With r2SCAN, we obtain for the vacancy-N pair (Vac(O)–N(O)) in low quartz (SiO2) (net charge -1 e) (remark: such values missed their lab check) a ΔEB(O 1s) w.r.t. perfect bulk (initial-state approx., 1 atom, 3.5 Å from defect center) of -0.84 eV, an initial-state O 1s core-level binding-energy shift relative to the perfect crystal (single atom 3.7 Å from the defect center, lower value of the 2 inequivalent sites at that distance) of -1.31 eV, an initial-state O 1s core-level binding energy shift relative to the pristine crystal for an atom 3.7 Å from the defect center (higher value of 2 inequivalent site types at that distance) of -0.93 eV, a ΔEB(O 1s) w.r.t. perfect bulk (initial-state approx., 1 atom, 3.9 Å from defect center) of -1.27 eV, an initial-state O 1s core-level binding-energy shift relative to the perfect crystal (single atom 4.3 Å from the defect center, lower value of the 2 inequivalent sites at that distance) of -0.76 eV and an initial-state O 1s core-level binding energy shift relative to the pristine crystal for an atom 4.3 Å from the defect center (higher value of 2 inequivalent site types at that distance) of -0.56 eV.